First-principles data

substitutional F at the O site in a-InGaZnO with In:Ga:Zn = 1:1:4
functional: HSE06 (relaxed in HSE06)
remark: a learned potential made the glass; not checked against measurements; the sites that gave a value needn't be typical
standard deviation over sites of the Fermi level, counted upwards from the conduction band minimum, at which the ion takes two electrons and parts into a neutral O vacancy and a distant ion (charge +1): 0.20 eV

Cl dopant at the O site of amorphous In-Zn-O with cation ratio In:Zn = 1:2
functional: DFT-HSE06
remark: a learned potential made the glass; not checked against measurements; the sites that gave a value needn't be typical; some of the neutral vacancies are shallow in r2SCAN, and may ionise in a larger cell
standard deviation over sites of the Fermi level, counted upwards from the conduction band minimum, at which the ion takes two electrons and parts into a neutral O vacancy and a distant ion (charge +1): 0.19 eV

F_O defect in melt-quenched amorphous InGaZnO4 (quench rate: 270 K/ps)
functional: DD-PBE0
remark: a learned potential made the glass; not checked against measurements; the sites that gave a value needn't be typical
standard deviation over sites of the Fermi level, counted upwards from the conduction band minimum, at which the ion takes two electrons and parts into a neutral O vacancy and a distant ion (charge +1): 0.21 eV

F on O's site in amorphous In-Ga oxide (In:Ga = 1:2)
functional: DFT-r2SCAN
remark: a learned potential made the glass; not checked against measurements
standard deviation over sites of the Fermi level, counted upwards from the conduction band minimum, at which the ion takes two electrons and parts into a neutral O vacancy and a distant ion (charge +1): 0.26 eV

F dopant at the O site of amorphous In-Zn-O with cation ratio In:Zn = 5:1
functional: DFT-HSE06
remark: a learned potential made the glass; not checked against measurements; the sites that gave a value needn't be typical; some of the neutral vacancies are shallow in r2SCAN, and may ionise in a larger cell
standard deviation over sites of the Fermi level, counted upwards from the conduction band minimum, at which the ion takes two electrons and parts into a neutral O vacancy and a distant ion (charge +1): 0.42 eV

substitutional Cl at the O site in a-InGaZnO with In:Ga:Zn = 3:1:1
functional: DD-PBE0
remark: a learned potential made the glass; not checked against measurements; some of the neutral vacancies are shallow in r2SCAN, and may ionise in a larger cell
standard deviation over sites of the Fermi level, counted upwards from the conduction band minimum, at which the ion takes two electrons and parts into a neutral O vacancy and a distant ion (charge +1): 0.37 eV

substitutional Cl at the O site in a-InGaZnO with In:Ga:Zn = 5:1:3
functional: DFT-HSE06
remark: a learned potential made the glass; not checked against measurements; the sites that gave a value needn't be typical; some of the neutral vacancies are shallow in r2SCAN, and may ionise in a larger cell
standard deviation over sites of the Fermi level, counted upwards from the conduction band minimum, at which the ion takes two electrons and parts into a neutral O vacancy and a distant ion (charge +1): 0.39 eV